Relaxed structures from a DFT study of perovskite BaTiO3 with 1 Mg for Ti and 1 W for Ti in 8 formula units; lowest arrangement found, stress-free

They can include metastable forms, forms that only their symmetry keeps from distorting, and reference structures, such as a clean host or a free molecule. Many lattices were held, and may come from another functional. Learned potentials proposed many of the starting structures, and made any amorphous part.

A crystal, started in the perovskite structure (8 Ba, 1 Mg, 24 O, 6 Ti and 1 W atoms), loosely relaxed in PBEsol with the lattice free:
40
Lattice="8.0081 0.0003 0.0054 0.0003 8.0183 0.0051 0.0054 0.0051 7.9987" pbc="T T T"
O 6.027 2.036 0.051
O 2.02 5.989 0.111
O 6.016 6.032 0.066
Ti 5.91 1.941 1.91
O 2.027 0.016 2.002
O 6.032 0.059 2.025
O 0.077 2.002 2.018
O 4.055 2.005 2.022
Ti 1.914 2.053 1.952
O 2.028 3.911 2.003
O 6.034 4.048 2.028
Ti 5.958 5.941 1.96
O 0.015 6.027 2.01
O 4.069 6.023 2.013
Ti 1.94 6.105 2.001
O 2.022 5.992 3.904
Ba 3.987 4.076 3.968
Ba 8 4.083 3.977
O 6.018 6.032 4.015
Ba 4.002 7.934 3.982
Ba 7.977 7.945 3.994
O 2.02 1.997 4.067
O 6.029 2.042 4.075
Ti 5.954 1.962 5.916
Ti 6.008 5.924 5.947
O 2.02 0.116 6.013
O 6.013 0.116 6.025
O 0.074 2.021 6.012
W 1.981 2.006 5.977
O 3.971 2.02 6.012
O 2.022 3.899 6.012
O 6.015 4.011 6.027
Mg 2.008 6.016 6.004
O 4.117 6.043 6.02
O 7.914 6.044 6.022
O 2.021 1.999 7.961
Ba 3.992 4.08 7.997
Ba 7.994 4.09 7.998
Ba 4.003 7.935 7.989
Ba 7.975 7.948 7.992

A crystal, started in the perovskite structure (Ba8MgTi6WO24), relaxed in PBEsol with the lattice free:
{"group": "Cm", "cell": {"a": 11.306, "b": 11.294, "c": 8.051, "beta": 90.13}, "sites": [["Ba", "2a", 0.4973, 0, 0.0145], ["Ba", "2a", 0.498, 0, 0.4956], ["Ba", "2a", 0.4987, 0.5, 0.4954], ["Ba", "2a", 0.4991, 0.5, 0.015], ["Ba", "4b", 0.2479, 0.2487, 0.0146], ["Ba", "4b", 0.2481, 0.2493, 0.4954], ["Mg", "2a", 0.2502, 0.5, 0.2507], ["O", "2a", 0.2514, 0.5, 0.5154], ["O", "2a", 0.2514, 0.5, 0.9858], ["O", "2a", 0.2524, 0, 0.9924], ["O", "2a", 0.2528, 0, 0.4958], ["O", "4b", 0.0015, 0.2489, 0.5013], ["O", "4b", 0.0016, 0.2488, 0.9875], ["O", "4b", 0.1198, 0.368, 0.2484], ["O", "4b", 0.1289, 0.1221, 0.2499], ["O", "4b", 0.129, 0.1235, 0.7471], ["O", "4b", 0.13, 0.3781, 0.75], ["O", "4b", 0.3735, 0.3782, 0.7501], ["O", "4b", 0.3758, 0.1248, 0.2499], ["O", "4b", 0.3807, 0.1282, 0.7471], ["O", "4b", 0.3825, 0.3693, 0.2482], ["Ti", "2a", 0.2387, 0, 0.7609], ["Ti", "2a", 0.2452, 0, 0.2636], ["Ti", "4b", 0.4924, 0.2474, 0.7599], ["Ti", "4b", 0.4969, 0.247, 0.2653], ["W", "2a", 0.2478, 0.5, 0.7515]]}

A crystal, started in the perovskite structure (Ba8MgTi6WO24), relaxed in r2SCAN+rVV10 with the lattice free:
{"group": "Cm", "cell": {"a": 11.343, "b": 11.329, "c": 8.079, "beta": 90.15}, "sites": [["Ba", "2a", 0.4975, 0, 0.0138], ["Ba", "2a", 0.4983, 0, 0.4957], ["Ba", "2a", 0.4985, 0.5, 0.4954], ["Ba", "2a", 0.499, 0.5, 0.0144], ["Ba", "4b", 0.2479, 0.2488, 0.014], ["Ba", "4b", 0.2481, 0.2496, 0.4955], ["Mg", "2a", 0.2502, 0.5, 0.2508], ["O", "2a", 0.2515, 0.5, 0.5165], ["O", "2a", 0.2516, 0.5, 0.9849], ["O", "2a", 0.2524, 0, 0.9914], ["O", "2a", 0.2527, 0, 0.4954], ["O", "4b", 0.0014, 0.249, 0.501], ["O", "4b", 0.0015, 0.2489, 0.9865], ["O", "4b", 0.1198, 0.3681, 0.2487], ["O", "4b", 0.1291, 0.1232, 0.7472], ["O", "4b", 0.1293, 0.1218, 0.25], ["O", "4b", 0.1306, 0.3787, 0.7502], ["O", "4b", 0.3734, 0.3783, 0.7503], ["O", "4b", 0.3761, 0.125, 0.2501], ["O", "4b", 0.381, 0.1287, 0.7472], ["O", "4b", 0.3825, 0.3692, 0.2485], ["Ti", "2a", 0.2383, 0, 0.761], ["Ti", "2a", 0.2447, 0, 0.2641], ["Ti", "4b", 0.4917, 0.2479, 0.7601], ["Ti", "4b", 0.4966, 0.2467, 0.2658], ["W", "2a", 0.2473, 0.5, 0.7517]]}

A crystal, started in the perovskite structure (Ba8MgTi6WO24), relaxed in LDA with the lattice free:
{"group": "Cm", "cell": {"a": 11.202, "b": 11.196, "c": 7.945, "beta": 90.06}, "sites": [["Ba", "2a", 0.4978, 0, 0.0133], ["Ba", "2a", 0.4984, 0, 0.4946], ["Ba", "2a", 0.4995, 0.5, 0.4946], ["Ba", "2a", 0.4996, 0.5, 0.0135], ["Ba", "4b", 0.2486, 0.2488, 0.0132], ["Ba", "4b", 0.2488, 0.2492, 0.4947], ["Mg", "2a", 0.2499, 0.5, 0.2509], ["O", "2a", 0.2505, 0.5, 0.5139], ["O", "2a", 0.2505, 0.5, 0.9879], ["O", "2a", 0.2521, 0, 0.9951], ["O", "2a", 0.2523, 0, 0.4977], ["O", "4b", 0.0012, 0.2488, 0.5032], ["O", "4b", 0.0013, 0.2488, 0.9905], ["O", "4b", 0.1196, 0.3686, 0.2492], ["O", "4b", 0.1278, 0.1226, 0.2501], ["O", "4b", 0.1282, 0.1239, 0.7483], ["O", "4b", 0.1289, 0.3776, 0.7506], ["O", "4b", 0.3731, 0.3781, 0.7506], ["O", "4b", 0.3749, 0.1245, 0.25], ["O", "4b", 0.3797, 0.1276, 0.7484], ["O", "4b", 0.3815, 0.3695, 0.2491], ["Ti", "2a", 0.2403, 0, 0.7587], ["Ti", "2a", 0.2473, 0, 0.2603], ["Ti", "4b", 0.4946, 0.2465, 0.7577], ["Ti", "4b", 0.4982, 0.2485, 0.2613], ["W", "2a", 0.249, 0.5, 0.7516]]}
